thermal ALD of Rh on Rh(111) from Rh(EtCp)(cod), then chd, doses: 10 Pa for 2 s then 100 Pa for 10 s, with 5 s purges, chd: 1,3-cyclohexadiene, cod: 1,5-cyclooctadiene; a mean-field microkinetic model on optB88-vdW//rev-vdW-DF2 (worse than guessing on published processes) (remark: this model missed its lab check; the model has no sink for the precursor's carbon, so any that stays limits growth; no growth of Rh, with solid C favoured; that may be false, as this functional puts deposition too far uphill); net Rh GPC at 200 °C 0.00 atoms/nm²; net Rh GPC at 300 °C 0.00 atoms/nm²; net Rh GPC at 400 °C 0.00 atoms/nm²